Simulation summary

## InTaSe2 (P-6m2), r2SCAN structure
PBEsol + Boltzmann transport with a constant mean free path results
remark: the same calculation in r2SCAN missed its lab check; the lattice has imaginary phonons at 295 K in one or more functionals; a component's sign depends on the scattering that is assumed
ordinary low-field Hall coefficient RH for B ∥ a at 295 K (negative for electrons): 7.63 ×10⁻¹⁰ m³/C
ordinary Hall coefficient R0 in the low-field limit (T = 295 K, H ∥ c, negative for electrons): -0.495 ×10⁻¹⁰ m³/C
direction-averaged ordinary low-field Hall coefficient RH at 295 K (negative for electrons): 4.92 ×10⁻¹⁰ m³/C

## bare W(100) slab, one impact of a neutral 8 eV He atom, incident along the normal, on a line that passes 0.19 Å from W 1.5 Å below the top and 0.21 Å from W 4.7 Å below the top, slab at 0 K, depths below the host's highest atom, negative above it
r²SCAN molecular dynamics results
remark: one trajectory, not a mean
rise in potential energy 22.7 fs into the simulation: 5.22 eV
rise in potential energy 27.7 fs into the simulation: 2.90 eV
rise in potential energy 31.8 fs into the simulation: 1.62 eV
rise in potential energy 35.5 fs into the simulation: 0.67 eV
rise in potential energy 42.5 fs into the simulation: 0.29 eV
rise in potential energy 46 fs into the simulation: 0.28 eV

## polar Pca2₁ HfO2 containing Be on 9.38% of cation sites together with compensating O-site vacancies on 4.69% of O sites, zero stress, one Hf29Be3O61 special quasirandom structure (SQS)
HSE06 on r²SCAN+rVV10 geometries results
remark: not checked against measurements; the polar phase is strongly distorted; a more distorted form of the stress-free polar phase is lower
calculated energy band gap (counting any defect levels): 5.73 eV

## gas-phase reaction Se(NMe2)2 + NH3 → Se(NH2)(NMe2) + HNMe2
transition-state theory on r²SCAN-D4//ωB97M-V results
remark: not checked against measurements; the barrier from the reactants' complex may be much higher
common logarithm of the pseudo-unimolecular rate constant in s⁻¹ at 200 °C with the co-reactant at 100 Pa: -11.2
common logarithm of the pseudo-unimolecular rate constant in s⁻¹ at 300 °C with the co-reactant at 100 Pa: -8.9
common logarithm of the pseudo-unimolecular rate constant in s⁻¹ at 400 °C with the co-reactant at 100 Pa: -7.2

## monoclinic (P21/c) ZrO2 with Sc on 6.25% of the cation sites, compensating vacancies on 1.56% of the O sites and uncompensated vacancies on 1.56% of the O sites, stress-free, one quasi-random Zr30Sc2O62 cell
HSE06 on r²SCAN+rVV10 geometries results
remark: not checked against measurements
calculated energy band gap (counting any defect levels): 2.27 eV

## process SiH2F(g) + e⁻ → SiHF(g) + H⁺(g) + 2e⁻
r²SCAN-D4//ωB97X-D3(BJ) results
remark: not checked against measurements
minimum energy thermochemically required for the reaction at 0 K: 16.34 eV

## gas-phase dissociative ionization e⁻ + InH2Et → InHEt⁺ + H + 2 e⁻
B2GP-PLYP-D3(BJ)//ωB97X-D3(BJ) results
remark: not checked against measurements
minimum energy thermochemically required for the reaction at 0 K: 9.00 eV

## an adlayer of atomic I on Ru(0001), 1.02 nm² cell
rev-vdW-DF2 results
WF at 1.0 per nm²: 4.94 eV
mean Bader charge per adsorbate at 1.0 per nm²: -0.13 e
WF at 2.0 per nm²: 4.67 eV
mean Bader charge per adsorbate at 2.0 per nm²: -0.14 e
WF at 2.9 per nm²: 4.46 eV
mean Bader charge per adsorbate at 2.9 per nm²: -0.16 e

## H-covered Si(111), reaction Si2H6(g) + H* → Si2H5* + H2(g) (exchange with a surface group; the molecule's Si atom gives one of its own H atoms to the leaving group, and takes the surface's) at a surface Si atom, 1.15 nm² cell
rev-vdW-DF2//r²SCAN+rVV10 results
remark: not checked against measurements
adsorption energy E_ads of the reactant (negative = exothermic): -0.25 eV
energy of reaction ΔEr (reactants and products both separated): -0.39 eV
ΔE_rxn from separated reactants to products still adsorbed on the surface: -0.44 eV
energy change on desorption of the product molecule (adsorbed → gas): 0.05 eV

## OH-terminated amorphous Al2O3 (7.2 OH nm⁻²), reaction O-[C3H9Si]* + MoOCl4 → O-MoCl4(O[C3H9Si])* at a full inhibitor layer of (dimethylamino)trimethylsilane (bound by SiMe3(NMe2) + H* → SiC3H9* + C2H7N; 2.7 per nm²), 1.11 nm² slab cell, gas phase at 10 Pa
transition-state theory on HSE06-D3(BJ)//r²SCAN+rVV10 results
remark: not checked against measurements; an unconfirmed saddle; one patch of a glass that a learned potential made; the slab has a lower form; with estimated vibrations
log10(k/s⁻¹) from the adsorbed state at 400 °C: -2.0

## Si–Sn bond oxidation by peracetic acid in water (Si(OH)3–SnH3 cluster model of SiGeSn), microsolvated by 3 additional H2O, c(etchant) = 1 mol/L, oxidation in multiple steps
PBE0-D3(BJ)/SMD//B3LYP-D4 results
remark: this method missed its lab check
Gibbs free energy of the reactant complex relative to the separated reactants at 25 °C: 8.6 kJ mol⁻¹
Gibbs free energy change at 25 °C from the separated reactants to transition state 1 (Si-O bond-forming step): 67.0 kJ mol⁻¹
ΔG for forming the first intermediate, an adduct, from the separate reactants at 25 °C: 55.8 kJ mol⁻¹
ΔG(separated reactants → TS2) for Si–Sn bond cleavage with transfer of hydrogen at 25 °C: 55.3 kJ mol⁻¹
Gibbs free energy of the second intermediate (bond cleaved, new group on the central atom) relative to the separated reactants at 25 °C: 24.1 kJ mol⁻¹
Gibbs energy of the third transition state relative to the separated reactants (Sn-O forms and O-O breaks, 25 °C): 42.4 kJ/mol

## bare Mo(110), reaction MoOF4 → MoF4* + O* at a full inhibitor layer of aniline (bound by aniline → C6H6N* + ½ H2; 2.6 per nm²), 1.54 nm² cell
optB88-vdW//r²SCAN+rVV10 results
remark: not checked against measurements; an unconfirmed saddle; its electronic state is in doubt; the adsorbed precursor is ionized, so this holds only at about one per cell
activation barrier from the adsorbed state: 1.24 eV

## wurtzite GaN, Ge_N, q = -1
r2SCAN results
remark: such values missed their lab check
initial-state N 1s core-level binding energy shift relative to the pristine crystal, averaged over 9 atoms at 3.3 Å from the defect center (lower value of 2 inequivalent site types at that distance): -0.50 eV
initial-state chemical shift of the nitrogen 1s binding energy, referenced to the perfect lattice, for the atom with the higher value of 2 distinct kinds lying 3.3 Å from the centre of the defect: -0.47 eV

## PF3 adlayer on the Al/Co-terminated CoAl(110) surface, simulation cell of 0.91 nm² in the surface plane
r²SCAN+rVV10//rev-vdW-DF2 results
remark: not checked against measurements; the energy of spin polarization is rev-vdW-DF2's; the slab's lower magnetic state isn't used
mean adsorption energy per adsorbate at 5.5 per nm² (negative values mean binding): -2.11 eV

## cubic Pt (Fm-3m, #225), Co replacing Pt at the peak of the γ-surface path for a 1/6[11-2] displacement on (111)
PBEsol on r²SCAN geometries results
remark: not checked against measurements
segregation energy at the site closest to the fault plane (negative = bound): 0.058 eV
E_seg at the most stable site near the fault, negative for binding: -0.028 eV

## reaction AlH(Me-amd)* → Al(Me-amd)* + H* on Co(0001), Me-amd: N,N'-dimethylacetamidinate
harmonic transition-state theory on r²SCAN+rVV10//rev-vdW-DF2 results
remark: the same calculation in rev-vdW-DF2 missed its lab check on barriers
log₁₀ of the forward rate constant kf (s⁻¹) at 200 °C: 4.0
log₁₀ of the forward rate constant kf (s⁻¹) at 300 °C: 5.3
log₁₀ of the forward rate constant kf (s⁻¹) at 400 °C: 6.2
log10 of the backward rate constant in site⁻¹ s⁻¹ at 300 °C and unit coverages: 4.0